Crystal, Space group, System, Method, Result
ScAgCd2, "Fm-3m, cubic", +1.6% (111) biaxial strain, r2SCAN, wavenumber of the lowest-lying optical phonon at the Brillouin zone centre (negative if imaginary) 92.19 cm-1
MoSnPt2Se8, "P2/m, monoclinic", -, rVV10, bulk modulus 46 GPa
ordered Sr0.5Ca0.5Sb2, "P-1, triclinic", -1% (001) biaxial strain, r2SCAN, distance from calcium to the furthest atom in its first coordination sphere 4.200 Å; strain perpendicular to the (001) plane 0.882 %
AgCuAl2, P63mc, -, PBEsol, wavenumber of the lowest-lying optical phonon at the Brillouin zone centre (negative if imaginary) 24.60 cm-1